Task: estimate the r2SCAN result for CsCl-structured IrAl(110) on both sides of 15.8 O atoms per square nanometre (listed from the bottom up, close-packed rows parallel) (remark: an idealized interface; a lower structure may exist).
Answer: net Bader charge per area of the O -27.8 e/nm²